First-principles data

1. gallium antimonide (#216), Ga vacancy at the Ga-core 90° Shockley partial, Burgers vector 1/6⟨112⟩, line along ⟨110⟩, glide plane (111), core structure: glide set, with the double-period reconstruction, one defect per 17.3 Å of line: r2SCAN (remark: this method missed its lab check in Si) binding energy to the dislocation in charge state 0 (positive = attractive) 1.10 eV
2. GaP (F-43m), interstitial Zn at the P core of the 30° Shockley partial, Burgers vector 1/6⟨112⟩, line along ⟨110⟩, glide plane (111), core structure: glide set, with its core atoms paired along the line, one defect per 15.4 Å of line: r2SCAN (remark: this method missed its lab check in Si) Eb to the dislocation (Eb > 0 attractive), EF − E_VBM = 0.29 eV 1.49 eV, Eb to the dislocation (Eb > 0 attractive), EF − E_VBM = 1 eV 2.81 eV
3. gallium(III) arsenide (#216), As vacancy at the Ga-type core of the Frank partial of vacancy character, Burgers vector 1/3⟨111⟩, line along ⟨110⟩, fault plane (111), lowest core structure found, one defect per 16.0 Å of line: r2SCAN (remark: this method missed its lab check in Si; includes the potential of a charged line, which depends on the cell; may include the metastable core's own relaxation) Eb to the dislocation (Eb > 0 attractive), EF at midgap, q_core = -1, q_bulk = +1 2.08 eV, binding energy to the dislocation in charge state -1 (positive = attractive) 2.26 eV
4. silicon (#227), Si-site Nb impurity at the 30-degree Shockley partial dislocation, Burgers vector 1/6⟨112⟩, line along ⟨110⟩, glide plane (111), core structure: glide set, with its core atoms paired along the line, one defect per 15.4 Å of line: HSE06 on r2SCAN geometries (remark: the same calculation in r2SCAN missed its lab check) Eb to the dislocation (Eb > 0 attractive), EF − E_VBM = 0.16 eV 1.42 eV, Eb to the dislocation (Eb > 0 attractive), EF − E_VBM = 1.11 eV 0.87 eV
5. silicon carbide (#216), substitutional Ta on the Si site at the Si-core 90° Shockley partial, Burgers vector 1/6⟨112⟩, line along ⟨110⟩, glide plane (111), core structure: glide set, with the double-period reconstruction, one defect per 12.3 Å of line: dielectric-dependent r2SCAN hybrid on r2SCAN geometries (remark: the same calculation in r2SCAN missed its lab check in Si) binding energy to the dislocation in charge state +1 (positive = attractive) 0.92 eV
6. InP (F-43m), C on P's site at the P core of the 90° Shockley partial, Burgers vector 1/6⟨112⟩, line along ⟨110⟩, glide plane (111), core structure: glide set, with the double-period reconstruction, one defect per 16.7 Å of line: HSE06 on r2SCAN geometries (remark: the same calculation in r2SCAN missed its lab check in Si; includes the potential of a charged line, which depends on the cell) Eb to the dislocation (Eb > 0 attractive), EF − E_VBM = 0.55 eV 0.63 eV, Eb to the dislocation (Eb > 0 attractive), EF − E_VBM = 1.35 eV 0.63 eV
7. AlAs (F-43m), interstitial Cu at the As core of the 90° Shockley partial, Burgers vector 1/6⟨112⟩, line along ⟨110⟩, glide plane (111), core structure: glide set, with the double-period reconstruction, one defect per 16.1 Å of line: HSE06 on r2SCAN geometries (remark: the same calculation in r2SCAN missed its lab check in Si; includes the potential of a charged line, which depends on the cell) Eb to the dislocation (Eb > 0 attractive), EF − E_VBM = 0.77 eV -0.04 eV, Eb to the dislocation (Eb > 0 attractive), EF − E_VBM = 1.45 eV 2.06 eV